Q: What does GGA-PBEsol give for Ge₂BiSbSe₆ in Cm?
A: The V/N is 23.9 Å3/atom.

Task: estimate the r²SCAN result for Ge₂Si₁₁C in Imm2 (+2.4% equibiaxial strain in (100), other strain components zero).
Answer: near-Fermi-level density of states (DOS, window half-width ≈ 0.4 eV) 0.041 states/eV per atom, strain energy 16.07 meV per atom and avg. in-plane stress (+ = tension) 5.453 GPa

Measurements on InP (Fm-3m) find a bulk modulus of 130 GPa (NaCl, high-pressure phase, extrapolated to zero pressure, ADXD).
Q: What does BLYP give for rock-salt InP in Fm-3m?
A: The bulk modulus K is 54 GPa.

Q: What does GGA-PBEsol give for Fe₅Ge in P-3m1 (FM ordering)?
A: The total magnetic moment per atom is 1.65 μB per atom.

Q: What does HISS give for Mn2Fe3Pd2Ni3 in P4/mmm (on the lattice of Mn2Fe3Co2Ni3)?
A: The near-Fermi-level density of states (DOS, window half-width ≈ 0.2 eV) is 0.286 states/eV per atom, the spin polarisation of the electronic states near the Fermi level is -36.14 % and the maximum atom-resolved spin moment is 3.881 μB.

Q: What does GGA-PBEsol give for Cu₂SnS₂Te in Imm2?
A: The formation energy from the elements is -0.26 eV/atom.

Q: What does HSE give for a sheet of Hf3TiS8 (+3% biaxial strain in its plane)?
A: The calculated band gap is 1.81 eV.

Task: estimate the r2SCAN+D3(BJ) result for HfPtO₄ in Cmmm (relaxed from Cmmm) (remark: doubtful).
Answer: mh* (harmonic average over directions) 1.616 m0